DFT results

crystal & space group & system & functional & remark & result \\
\hline
karrooite (MgTi2O5) & Cmcm, No. 63 & chlorine atom occupying an oxygen lattice site, site 8f at 0 0.05 0.11 & r2SCAN with HSE06 band edges & further charges may be stable & 300 K emission peak width (FWHM) for capture of a VBM hole by the 0 charge state 0.60 eV \\
defect chalcopyrite CdAl2Te4 & I-4, No. 82 & aluminum vacancy, site 2b at 0 0 0.5 & DFT-HSE06 & further charges may be stable & transition level ε(-1/-2) measured from the VBM 1.24 eV; transition level ε(-1/-2) measured down from the CBM 1.34 eV; transition level ε(-2/-3) measured from the VBM 1.61 eV; transition level ε(-2/-3) measured down from the CBM 0.96 eV \\
Rb2Cd(SeO3)2 & R-3m, No. 166 & fluorine atom occupying an oxygen lattice site, in the growth that favours it most & r2SCAN with HSE06 band edges & - & formation energy at the VBM for charge state +1 -1.20 eV; formation energy at the VBM for charge state 0 1.30 eV; formation energy at the VBM for charge state -1 4.83 eV \\
Zn2MoO4(TeO3) & P2_1, No. 4 & (101) face, O-terminated, with OTe, MoO, 2 O, ZnO2 and Zn beneath & DFT-r2SCAN & - & surface energy σ 0.52 J/m2 \\